| Formula | Symmetry | Case | Method | Remark | Surface energy [J/m2] |
|---|---|---|---|---|---|
| Nb3S4 | Pnnm | (011) surface | r2SCAN+rVV10 | - | 1.56 |
| tetragonal YHfAu₅ | P4/nmm | (112) facet | r2SCAN | perhaps lowered by a distortion | 1.14 |
| trigonal Ru₂PtSn₆ | P3̄m1 | (0001) facet | r2SCAN | - | 0.77 |
| cubic MgPdIn | F4̄3m | (110) facet | r2SCAN | - | 0.91 |
| hexagonal CaHgCdF₆ | P6̄ | (101̄2) facet | r2SCAN+rVV10 | - | 0.85 |
| trigonal NaLa₂S₃ | P3̄m1 | (011̄3) facet | r2SCAN | - | 0.53 |
| orthorhombic PbPa₂O₆ | Immm | (101) facet | r2SCAN | - | 0.62 |
| monoclinic CdIn₂O₂Br₄ | P2₁/c | (502) facet | r2SCAN+rVV10 | - | 0.38 |